crystal & system & theory & remark & result \\
\hline
low-density amorphous structure of InGaZnO4 at 4.75 grams per cubic centimetre & O atom (neighbours Ga at 1.86 Å (which has 4 O), Zn at 1.95 Å (4 O), In at 2.09 Å (3 O); 3.37 Å from the defect) at an O vacancy holding one H (charge 0; as H on metal; the missing O was bonded to 2 In and 1 Ga; nearest metals Ga at 1.6 Å, In at 2.3 Å, In at 3.2 Å, Ga at 3.3 Å and In at 3.6 Å) & HSE06 on r²SCAN geometries & a learned potential made the glass; this form is never the stable one in HSE06 & net s spin on the atom (in its PAW sphere) 0.013 electrons; net p spin on the atom (in its PAW sphere) 0.062 electrons \\
clean Ru(0001) & reaction Hf(MeCp)2Me(OMe) → C14H19HfO* + H* (by C-H scission; Hf(MeCp)2Me(OMe) = methoxo(methyl)bis(methylcyclopentadienyl)hafnium) at a full inhibitor layer of 3-hexyne (bound by hexyne → C6H9* + ½ H2; 3.2 per nm²), surface cell area 1.57 nm² & rev-vdW-DF2//r²SCAN+rVV10 & not checked against measurements; a product has no bond to the surface, and might desorb & reaction energy (from the separated reactants to the adsorbed products) 0.67 eV \\